- Ta$_{3}$W$_{2}$Mo (space group P3m1, no. 156), Nb$_{Mo}$ center, 1 in 6: HSE density of states within about 0.4 eV of the Fermi energy 0.664 states/eV per atom
- Y$_{2}$Au$_{3}$Al$_{4}$Sn (space group P-4m2, no. 115): HSE density of states within about 0.4 eV of the Fermi energy 0.256 states/eV per atom
- PdAu (space group C2/m, no. 12), neutral H$_{i}$ center, 36-atom cell: HSE03 (remark: doubtful: the average over energy may be far from the value at the Fermi level itself, and can even change the other way) density of states within about 0.4 eV of the Fermi energy 0.479 states/eV per atom
- Ru2RhAl3 (space group P4/mmm), neutral Al vacancy (next to 4 Rh and 4 Ru), 24-atom cell: HSE density of states within about 0.4 eV of the Fermi energy 0.538 states/eV per atom
- Sn$_{3}$Si$_{5}$C$_{3}$Ge$_{5}$ (space group Pm, no. 6): r²SCAN density of states within about 0.4 eV of the Fermi energy 0.073 states/eV per atom
- Nb$_{2}$TiVO$_{8}$ (space group Cmmm, no. 65): HSE density of states within about 0.4 eV of the Fermi energy 0.184 states/eV per atom, spin polarisation of the electronic states near the Fermi level 63.89 %, largest atomic spin magnetic moment 1.726 μ_B
- TaCuGaAl (space group Pmmm), neutral Ga-on-Cu antisite, 32-atom cell: HSE density of states within about 0.4 eV of the Fermi energy 0.198 states/eV per atom
- NbRu$_{2}$Al (space group Fm-3m, no. 225), Fe$_{Ru}$ center, 1 in 16: N12 density of states within about 0.4 eV of the Fermi energy 0.135 states/eV per atom
- Zr10Ta2AsN11 (space group P1): GGA-PBEsol density of states within about 0.4 eV of the Fermi energy 0.331 states/eV per atom
- Mg$_{9}$In$_{4}$ (space group I4/m, no. 87), Ca$_{Mg}$ center (site 3 of 3), 1 in 27: HSE density of states within about 0.4 eV of the Fermi energy 0.350 states/eV per atom
- ScAg$_{3}$Zn$_{2}$ (space group P6$_{3}$/mmc, no. 194), W$_{Sc}$ center, 1 in 6: HSE density of states within about 0.4 eV of the Fermi energy 0.409 states/eV per atom
- FeCoAl$_{2}$ (space group Pmma, no. 51): LDA density of states within about 0.4 eV of the Fermi energy 0.790 states/eV per atom, spin polarisation of the electronic states near the Fermi level -34.57 %, largest atomic spin magnetic moment 0.530 μ_B
- Mn$_{2}$PtGe (space group P4/mmm, no. 123), Si$_{Ge}$ center, 1 in 8: r²SCAN density of states within about 0.4 eV of the Fermi energy 0.527 states/eV per atom, spin polarisation of the electronic states near the Fermi level -0.21 %, total spin magnetic moment of the cell 63.06 μ_B, largest atomic spin magnetic moment 3.992 μ_B
- NbMo$_{3}$ (space group P4/mmm, no. 123), neutral V$_{Nb}$ center, 32-atom cell: GGA-PBEsol density of states within about 0.4 eV of the Fermi energy 0.689 states/eV per atom
- Mg$_{2}$PtPd$_{3}$ (space group Cmmm, no. 65): HSE density of states within about 0.4 eV of the Fermi energy 0.302 states/eV per atom
- Au12Ge (space group Im-3): r²SCAN density of states within about 0.4 eV of the Fermi energy 0.321 states/eV per atom
- Mg$_{5}$YAg$_{6}$ (space group P2/m, no. 10): r2SCAN+D3(BJ)+SOC density of states within about 0.4 eV of the Fermi energy 0.320 states/eV per atom
- NaCl-type indium monoarsenide, Sb$_{In}$ center, 1 in 27: GGA-PBEsol (remark: doubtful) density of states within about 0.4 eV of the Fermi energy 0.430 states/eV per atom
- PdAu$_{2}$Zn$_{2}$ (space group R-3m, no. 166), neutral V$_{Pd}$ center, 35-atom cell: r2SCAN+SOC density of states within about 0.4 eV of the Fermi energy 0.247 states/eV per atom
- Sc9ZrIn2 (space group P4/mmm): LDA density of states within about 0.4 eV of the Fermi energy 1.407 states/eV per atom
- In5Ga2Te5Se2 (space group Cm), Al substituting for In (site 4 of 5), 1 in 15: GGA-PBEsol density of states within about 0.4 eV of the Fermi energy 0.399 states/eV per atom
- La4AgAu3Si4 (space group Imm2): GGA-PBEsol density of states within about 0.4 eV of the Fermi energy 0.571 states/eV per atom, highest Γ-point phonon frequency of the simulation cell 313.4 cm-1
- CaLa$_{3}$Se$_{4}$ (space group Cmmm, no. 65), neutral Se$_{i}$ center, 32-atom cell: optPBE-vdW density of states within about 0.4 eV of the Fermi energy 0.489 states/eV per atom
- InGa$_{2}$ (space group Fd-3m, no. 227): GGA-PBEsol (remark: doubtful) density of states within about 0.4 eV of the Fermi energy 0.472 states/eV per atom
- BaHfAs$_{2}$ (space group P6$_{3}$/mmc, no. 194): BEEF-vdW density of states within about 0.4 eV of the Fermi energy 0.183 states/eV per atom
- 4Hc-tantalum(IV) selenide, Si$_{Se}$ center (site 2 of 4), 3.12% Si: LDA (remark: doubtful: the cells may differ in a second way, such as a distortion that only some of them made, so their differences needn't come from the stated change) density of states within about 0.4 eV of the Fermi energy 0.615 states/eV per atom
- Mg$_{2}$CrRh$_{5}$B$_{2}$ (space group P4/mbm, no. 127), C$_{B}$ center, 1 in 8: r²SCAN (remark: not the ground state) density of states within about 0.4 eV of the Fermi energy 0.457 states/eV per atom, spin polarisation of the electronic states near the Fermi level 39.81 %, total spin magnetic moment of the cell 10.56 μ_B, largest atomic spin magnetic moment 2.854 μ_B
- Ta$_{2}$Mn$_{3}$Ge (space group P6$_{3}$/mmc, no. 194), neutral V$_{Ta}$ center, 36-atom cell: HSE density of states within about 0.4 eV of the Fermi energy 0.533 states/eV per atom, spin polarisation of the electronic states near the Fermi level -8.53 %, total spin magnetic moment of the cell 41.78 μ_B, largest atomic spin magnetic moment 3.344 μ_B
- Ta$_{3}$WMo$_{4}$Ru$_{4}$Pt$_{4}$ (space group Immm, no. 71): GGA-PBEsol density of states within about 0.4 eV of the Fermi energy 0.708 states/eV per atom, arithmetic mean of the Voigt and Reuss shear moduli 150.9 GPa, E$_{VRH}$ 387.0 GPa, highest Γ-point phonon frequency of the simulation cell 242.6 cm-1, mixing energy relative to WMoRuPt and TaMoRuPt in the Pmmm structure -4.059 meV atom⁻¹, polycrystalline Poisson's ratio ν (Hill average) 0.282
- CaPb$_{3}$ (space group Pm-3m, no. 221): vdW-DF2 (remark: doubtful) density of states within about 0.4 eV of the Fermi energy 0.501 states/eV per atom
- CuGeAsSe (space group R3m): r²SCAN density of states within about 0.4 eV of the Fermi energy 0.159 states/eV per atom
- ScW$_{2}$Al$_{4}$ (space group I4/mmm, no. 139): HSE density of states within about 0.4 eV of the Fermi energy 0.328 states/eV per atom